Calculated properties

1. Al2 In1 Pd1 Pt2 Zr3 (space group Amm2, No. 38): r2SCAN size of the In NMR quadrupolar coupling C$_{Q}$ 99.3 MHz, highest NQR transition frequency for In 15.3 MHz, V$_{zz}$ at the Al nucleus 0.66 ×10²¹ V/m², EFG asymmetry parameter η at the Al site 0.86, size of the Al NMR quadrupolar coupling C$_{Q}$ 2.33 MHz, highest NQR transition frequency for Al 0.631 MHz
2. B2 Co1 Ru2 (space group P4/mbm, No. 127): r2SCAN size of the Ru NMR quadrupolar coupling C$_{Q}$ 41.8 MHz, highest NQR transition frequency for Ru 12.3 MHz, V$_{zz}$ at the B nucleus -0.23 ×10²¹ V/m², EFG asymmetry parameter η at the B site 0.74, size of the B NMR quadrupolar coupling C$_{Q}$ 0.228 MHz, highest NQR transition frequency for B 0.124 MHz
3. Cu2 Ru1 Sc8 (space group C2/m, No. 12): r2SCAN size of the Cu NMR quadrupolar coupling C$_{Q}$ 20.3 MHz, highest NQR transition frequency for Cu 10.3 MHz
4. C$_{21}$H$_{14}$ClNO (space group P-1, No. 2): r²SCAN+rVV10 size of the N NMR quadrupolar coupling C$_{Q}$ 3.98 MHz, highest NQR transition frequency for N 3.11 MHz, V$_{zz}$ at the Cl nucleus 34.7 ×10²¹ V/m², EFG asymmetry parameter η at the Cl site 0.11, size of the Cl NMR quadrupolar coupling C$_{Q}$ 68.5 MHz, highest NQR transition frequency for Cl 34.3 MHz
5. GdMgCu (space group P-62m): r2SCAN size of the Mg NMR quadrupolar coupling C$_{Q}$ 1.80 MHz, highest NQR transition frequency for Mg 0.524 MHz
6. Ga1 Sr2 Zn2 (space group C2/c, No. 15): r2SCAN size of the Zn NMR quadrupolar coupling C$_{Q}$ 9.36 MHz, highest NQR transition frequency for Zn 2.58 MHz, V$_{zz}$ at the Ga nucleus -1.43 ×10²¹ V/m², EFG asymmetry parameter η at the Ga site 0.23, size of the Ga NMR quadrupolar coupling C$_{Q}$ 5.92 MHz, highest NQR transition frequency for Ga 2.98 MHz
7. In1 Ni6 Sc12 (space group Im-3, No. 204): r2SCAN size of the Ni NMR quadrupolar coupling C$_{Q}$ 27.7 MHz, highest NQR transition frequency for Ni 15.1 MHz, V$_{zz}$ at the In nucleus 0.00 ×10²¹ V/m²
8. Br5 Cl1 Ge1 Rb2 (space group I4mm, No. 107): r²SCAN+rVV10 size of the Ge NMR quadrupolar coupling C$_{Q}$ 0.685 MHz, highest NQR transition frequency for Ge 0.114 MHz, V$_{zz}$ at the Cl nucleus 20.2 ×10²¹ V/m², EFG asymmetry parameter η at the Cl site 0.00, size of the Cl NMR quadrupolar coupling C$_{Q}$ 40.0 MHz, highest NQR transition frequency for Cl 20.0 MHz
9. F5 Sb1 Sr1 (space group Pbcm, No. 57): r2SCAN size of the Sb NMR quadrupolar coupling C$_{Q}$ 417 MHz, highest NQR transition frequency for Sb 124 MHz
10. C6H12ClNO3 (space group P21): r²SCAN+rVV10 size of the Cl NMR quadrupolar coupling C$_{Q}$ 5.23 MHz, highest NQR transition frequency for Cl 2.89 MHz
11. Bi3 Ga3 Sc10 (space group P-62m, No. 189): r2SCAN size of the Bi NMR quadrupolar coupling C$_{Q}$ 279 MHz, highest NQR transition frequency for Bi 46.5 MHz
12. Bi2 Cr1 Hf6 (space group P-62m, No. 189): r2SCAN size of the Bi NMR quadrupolar coupling C$_{Q}$ 8.38 MHz, highest NQR transition frequency for Bi 1.40 MHz